Calculated properties

Na$_2$ScO$_6$I in R-3 by DFT-PBEsol -> lowest optical phonon at the zone centre (negative if imaginary) 70.22 cm⁻¹, mean electronic relative permittivity 4.005, long-wavelength refractive index (mean over directions) 2.001, birefringence (extraordinary less ordinary index) 0.018
GeAs4STe6 in P-3m1 by r2SCAN+rVV10 -> lowest optical phonon at the zone centre (negative if imaginary) -43.62 cm⁻¹
Ti$_2$Rh in I4/mmm by SCAN -> calculated band gap 0.00 eV [observed: Ti2Rh (phase not stated): band gap 0 eV (a metal, no gap)]
TiVTaS6 in P3m1, on the lattice of TiSnTaS6 by rVV10 -> density of states within about 0.2 eV of the Fermi level 0.520 states/eV per atom, spin polarisation near the Fermi level 42.17 %, largest spin moment on one atom 1.156 μB
TaMo3C2N2 in P3m1 by DFT-PBEsol -> elastic constant C33 830.1 GPa, elastic constant C44 282.2 GPa, Poisson's ratio (Hill average) 0.229, longitudinal speed of sound in a polycrystal 8.015 km/s, transverse speed of sound in a polycrystal 4.751 km/s, elastic Debye temperature 721.1 K
CuZnHgBSe$_4$ in I-4 by DFT-r2SCAN -> lowest optical phonon at the zone centre (negative if imaginary) 41.19 cm⁻¹
Ga$_6$N$_2$P$_2$SbAs in P1 by DFT-r2SCAN -> density of states within about 0.4 eV of the Fermi level 0.044 states/eV per atom
RhPt$_5$ in C2/m, +2.4% [100] uniaxial strain by DFT-PBEsol -> volume 14.9 Å³/atom